Calculated properties

According to r²SCAN, Cu11P3 (Amm2) has a smallest copper–copper separation d_min of 2.46 angstrom and a Cu–P nearest-neighbor distance of 2.46 angstrom.
According to r²SCAN, FeIr3 (Cmmm) has a Fe–Ir nearest-neighbor distance of 2.68 angstrom and a smallest iridium–iridium separation d_min of 2.68 angstrom.
At the r²SCAN+rVV10 level, SrNiC (P4/nmm) shows a Ni–C nearest-neighbor distance of 1.98 angstrom and a Sr–C nearest-neighbor distance of 2.91 angstrom.
At the r²SCAN level, Ba2Mg4In3Sn (P-4m2) shows a Mg–In nearest-neighbor distance of 2.87 angstrom, a Mg–Sn nearest-neighbor distance of 2.96 angstrom and a Ba–Mg nearest-neighbor distance of 3.75 angstrom.
According to r²SCAN+rVV10, BaAt3 (P2_1/m) has a smallest astatine–astatine separation d_min of 3.34 angstrom and a Ba–At nearest-neighbor distance of 3.59 angstrom.
According to r²SCAN, ScZr7 (Immm) has a smallest zirconium–zirconium separation d_min of 2.97 angstrom and a smallest scandium–scandium separation d_min of 3.17 angstrom.
According to r²SCAN, Sr3Pt2Zn9 (Immm) has a smallest zinc–zinc separation d_min of 2.56 angstrom, a Pt–Zn nearest-neighbor distance of 2.58 angstrom and a Sr–Zn nearest-neighbor distance of 3.12 angstrom.
According to r²SCAN, ScCu5Al2 (P4/mmm) has a Cu–Al nearest-neighbor distance of 2.54 angstrom, a smallest copper–copper separation d_min of 2.54 angstrom and a Sc–Cu nearest-neighbor distance of 2.66 angstrom.
According to r²SCAN, La6AgSi2 (Immm) has a smallest silicon–silicon separation d_min of 2.39 angstrom, a La–Si nearest-neighbor distance of 3.06 angstrom and a La–Ag nearest-neighbor distance of 3.23 angstrom.
According to r²SCAN, La8FeSn2 (C2/m) has a La–Fe nearest-neighbor distance of 2.51 angstrom, a smallest lanthanum–lanthanum separation d_min of 2.98 angstrom and a La–Sn nearest-neighbor distance of 3.40 angstrom.
At the r²SCAN level, Sc8OSe4S3 (R-3m) shows a Sc–O nearest-neighbor distance of 2.38 angstrom, a Sc–S nearest-neighbor distance of 2.52 angstrom and a Sc–Se nearest-neighbor distance of 2.75 angstrom.
At the r²SCAN level, Ca4PtAu (P4/mmm) shows a Ca–Pt nearest-neighbor distance of 3.03 angstrom and a Ca–Au nearest-neighbor distance of 3.09 angstrom.